formula, space group, method, result
Ca2LaZn, "I4/mmm, no. 139", r2SCAN meta-GGA, mean Bader basin volume (Ca) 23.3 Å³; mean Bader basin volume (La) 37.5 Å³; mean Bader basin volume (Zn) 46.5 Å³
Cs5AsSe4Cl2, "Amm2, no. 38", r²SCAN+rVV10, mean Bader basin volume (Cs) 39.4 Å³; mean Bader basin volume (As) 17.9 Å³; mean Bader basin volume (Se) 42.2 Å³; mean Bader basin volume (Cl) 38.2 Å³
La2MgIn8, "P4/mmm, no. 123", r2SCAN meta-GGA, mean Bader basin volume (La) 24.0 Å³; mean Bader basin volume (Mg) 6.6 Å³; mean Bader basin volume (In) 30.3 Å³
Pb2MgCl6, "P42/mnm, no. 136", r²SCAN+rVV10, mean Bader basin volume (Pb) 24.4 Å³; mean Bader basin volume (Mg) 5.6 Å³; mean Bader basin volume (Cl) 33.8 Å³